DFT results

## triclinic NaVOBr3Cl (P1)
r2SCAN+rVV10 results
density: 3.733 g/cm³
mean distance to the nearest neighbour: 2.246 Å
lattice constant b: 6.677 Å
mean distance from the Na site to its 14 nearest neighbours: 3.364 Å

## tetragonal MgBeSn2As4 (I-4)
DFT (PBEsol) results
formation energy: -0.20 eV per atom

## tetragonal ordered W0.5Mo2.5Al (P-4m2)
SevenNet-0 (machine-learned potential) results
bulk modulus: 247 GPa

## rhombohedral ordered In0.6Ga0.4P0.6As0.4 (R3m)
r2SCAN meta-GGA results
lowest optical phonon at the zone centre (negative if imaginary): 36.60 cm⁻¹

## trigonal Hf2CN4 (P-3m1), uniaxial [0001] strain of +1%
HSE06 hybrid DFT results
computed band gap: 3.51 eV

## Mg2Pb3S5 (R-3m)
r2SCAN meta-GGA results
lattice constant a: 3.979 Å
lattice constant c: 50.20 Å
density: 6.010 g/cm³
mean distance to the nearest neighbour: 2.811 Å

## tetragonal Tl2CaF4 (I4/mmm)
HSEsol results
computed smallest direct gap: 4.957 eV
hole mass (harmonic mean over directions): 1.566 m_e

## cubic LiScRhSb (F-43m)
DFT (PBEsol) results
remark: doubtful
mean electronic relative permittivity: 17.74
long-wavelength refractive index (mean over directions): 4.212

## HfSn2Se5Te (Cm), on the lattice of HfPt2Se5Te
rVV10 results
lowest optical phonon at the zone centre (negative if imaginary): 33.14 cm⁻¹

## orthorhombic ordered In0.6Al0.4P0.8Sb0.2 (Imm2), in the In3Al2As4Sb lattice
r2SCAN meta-GGA results
remark: without LO-TO splitting
highest zone-center phonon: 380 cm⁻¹

## CdSnO3 (R-3c)
PET-OMat-S (machine-learned potential) results
elastic Debye temperature: 410.5 K

## hexagonal La2Cu2I (P-6m2)
DFT (PBEsol) results
formation energy: -0.66 eV per atom

## rhombohedral MgTaI4 (R-3m)
rVV10 results
remark: without LO-TO splitting
highest zone-center phonon: 293 cm⁻¹

## trigonal CsGeO6I (P312)
mBEEF results
electron effective mass: 0.63 electron masses

## rhombohedral ordered In0.5Ga0.5AlO3 (R-3), uniaxial [0001] strain of +0.5%
DFT (PBEsol) results
energy relative to the unstrained cell: 0.208 meV/atom
uniaxial stress, positive in tension: 1.258 GPa

## In2Al4P5As (P3m1), on the lattice of In2Al4P5Sb
PBEsol+D3(BJ) results
computed band gap: 1.12 eV

## orthorhombic NiCu (Pmma), in the PtCu lattice
HSE06 hybrid DFT results
magnetic moment: 0.48 μB per atom

## rhombohedral LiLaS2 (R3m)
vdW-DF-C09 results
lowest optical phonon at the zone centre (negative if imaginary): 114.4 cm⁻¹

## stannite Cu2MnSnSe4 (I-42m)
r2SCAN meta-GGA results
remark: without LO-TO splitting
highest zone-center phonon: 227 cm⁻¹

## triclinic Cs3AgF6 (P-1), at 4 GPa
DFT (PBEsol) results
remark: doubtful: the cells may be in different spin or electronic states, so their differences needn't come from the stated change
lowest optical phonon at the zone centre (negative if imaginary): 54.01 cm⁻¹

## hexagonal TiC (P-6m2)
HSE06 hybrid DFT results
lowest optical phonon at the zone centre (negative if imaginary): -176.0 cm⁻¹

## TiNbZn2 (P4/mmm), +2% uniaxial strain along [100]
r2SCAN meta-GGA results
density of states within about 0.2 eV of the Fermi level: 0.618 states/eV per atom
mean Fermi velocity: 4.153 10⁵ m/s
energy relative to the unstrained cell: 2.550 meV/atom
uniaxial stress, positive in tension: 2.702 GPa

## tetragonal MgY2Al7 (P-4m2)
DFT (PBEsol) results
phonon-limited resistivity at 300 K: 38.8 μΩ cm

## trigonal CaLaIr (P3m1)
DFT (PBEsol) results
bulk modulus: 29 GPa

## antiperovskite Sr3PbO (Pm-3m), under biaxial strain of -2% in the (110) plane
PET-OMAD-S (machine-learned potential) results
remark: without LO-TO splitting
highest zone-center phonon: 276 cm⁻¹

## B5P3AsSb (R3m), +3.6% shear strain between [1-100] and [0001]
GFN1-xTB (tight binding) results
energy relative to the unstrained cell: 5.311 meV/atom
shear stress: 3.573 GPa

## monoclinic ordered LiIn0.5Al0.5Se1.5S0.5 (Cm)
HSE06 hybrid DFT results
volume: 23.5 Å³ per atom

## rhombohedral KYS2 (R3m)
PET-OMAD-S (machine-learned potential) results
mean lattice thermal conductivity at 300 K: 3.708 W/(m K)
lattice thermal conductivity across the c axis at 300 K: 4.610 W/(m K)
lattice thermal conductivity along the c axis at 300 K: 1.905 W/(m K)
mean lattice thermal conductivity at 300 K with a single isotope of each element: 3.731 W/(m K)

## orthorhombic Sc3AlSi2 (Immm), under +3.38% shear between [100] and [010]
SevenNet-0 (machine-learned potential) results
lowest optical phonon at the zone centre (negative if imaginary): 106.0 cm⁻¹

## ZrSn2 (I4/mcm)
DFT (PBEsol) results
volume: 25.3 Å³ per atom

## rock-salt CaO, under +1.5% shear between [110] and [001]
DFT (PBEsol) results
lowest optical phonon at the zone centre (negative if imaginary): 273.1 cm⁻¹

## tetragonal ZrGaAl2 (I4/mmm)
r2SCAN meta-GGA results
formation energy: -0.53 eV per atom